Computed values

Task: estimate the MACE-MPA-0 (machine-learned potential) result for the (100) surface of YSc4N5 [C2/m] (9.3 Å film).
Answer: surface formation energy 2.5 J/m2